Within HSE06, the (110) surface of AgCd2GaS4 (I-42m) (AgGaS2-terminated, with S beneath, from the bulk band edges) is found to have an ionisation energy of 6.58 eV.
Within r2SCAN, the (01-1) surface of wollastonite-type calcium metagermanate (O-terminated, with O and O beneath, from the bulk band edges) is found to have an ionisation energy of 7.52 eV.
The (10-14) surface of Cr2(SO4)3 (R-3) (ending in O over CrO2, from the bulk band edges) was studied in r²SCAN+U, where its ionisation energy equals 7.52 eV.
Within r2SCAN, the (111) surface of Ru2HfSi (Fm-3m) (terminated by half a plane of Ru, with Hf beneath, from the bulk band edges) is found to have an ionisation energy of 3.40 eV.
Within r²SCAN+rVV10, the (110) surface of Pu(IO3)4 (P42/n) (O-terminated, with I2O2 beneath, from the bulk band edges) is found to have an ionisation energy of 7.68 eV.
Within HSE06, the (001) surface of triclinic potassium gadolinium molybdate (K-terminated, with O beneath, from the bulk band edges) is found to have an ionisation energy of 6.76 eV.
The (110) surface of SrHfO3 (Cmcm) (ending in 2 O over O, from the bulk band edges) was studied in HSE06, where its ionisation energy equals 7.12 eV.
The (10-11) surface of BaNbO3 (P63/mmc) (ending in BaO3 over BaO, from the bulk band edges) was studied in HSE06, where its ionisation energy equals 2.87 eV.
Within HSE06, the (010) surface of Mg3ZnO4 (Pmmm) (MgZnO2-terminated, with Mg2O2 beneath, from the bulk band edges) is found to have an ionisation energy of 5.84 eV.
Within HSE06, the (100) surface of BaTm2CoO5 (Pnma) (terminated by 2 O, with Tm beneath, from the bulk band edges) (remark: 4f levels left out) is found to have an ionisation energy of 4.80 eV.
Within r2SCAN, the (12-32) surface of AlCr3VS8 (R3m) (S-terminated, with CrS (out of Cr2S3), VS2 (out of CrVS4) and Al beneath, from the bulk band edges) is found to have an ionisation energy of 6.10 eV.
Within r²SCAN+rVV10, the (001) surface of CdZn3Se4 (Amm2) (ending in half a plane of Zn over 2 Se, from the bulk band edges) is found to have an ionisation energy of 5.51 eV.
The (111) surface of RbHgSbSe3 (P21/c) (ending in RbHgSe over Se, from the bulk band edges) was studied in r²SCAN+rVV10, where its ionisation energy equals 4.89 eV.
When PbTiO3 (P4mm) is measured, the ionisation energy is 6.9 eV (valence band maximum relative to vacuum). Within r2SCAN, the (310) surface of cubic lead titanate (Pm-3m) (terminated by half a plane of O, with PbTiO beneath, from the bulk band edges) is found to have an ionisation energy of 5.43 eV.
Within HSE06, the (001) surface of CaV2O4 (C2221) (ending in CaO over O, from the bulk band edges) is found to have an ionisation energy of 3.58 eV.
Within HSE06, the (10-10) surface of LiBaSb (P63/mmc) (terminated by half a plane of Ba, with LiSb beneath, from the bulk band edges) is found to have an ionisation energy of 3.01 eV.
Within r²SCAN+rVV10, the (100) surface of palladium phosphide sulfide (Pbcn) (S-terminated, with Pd beneath, from the bulk band edges) is found to have an ionisation energy of 5.78 eV.
Within HSE06, the (100) surface of Rb3CrF7 (P4/mbm) (ending in Rb over F, from the bulk band edges) is found to have an ionisation energy of 7.45 eV.
Within r²SCAN+rVV10, the (010) surface of BaCaGeS4 (P21/m) (terminated by half a plane of S, with BaCaGeS2 and 2 S beneath, from the bulk band edges) is found to have an ionisation energy of 6.10 eV.
The (10-1) surface of C13H14Cl2N2Zn (P21/m) (ending in 2 H over 2 H (out of C3H4Cl), Cl, 2 C, C3H2Cl (out of C3H4Cl), ZnC2H2, C2H, H, 2 C and C2N2H4, from the bulk band edges) was studied in HSE06, where its ionisation energy equals 7.63 eV.
Within r2SCAN, the (01-1) surface of Yb2(C2O4)(HPO3)2·4H2O (P-1) (H-terminated, with OH beneath, from the bulk band edges) is found to have an ionisation energy of 7.64 eV.
Within HSE06, the (10-11) surface of Cu3NbTe3Se (R3m) (terminated by half a plane of Cu, with 2 Te beneath, from the bulk band edges) is found to have an ionisation energy of 4.57 eV.
Within HSE06, the (11-2) surface of Ag2CdSnSeS3 (Cm) (Se-terminated, with Sn beneath, from the bulk band edges) is found to have an ionisation energy of 5.98 eV.
Within r²SCAN+rVV10, the (010) surface of C14H18O12S2Zn (P-1) (terminated by H (out of H3O), with O, H, H2O (out of H3O) and H beneath, from the bulk band edges) is found to have an ionisation energy of 5.16 eV.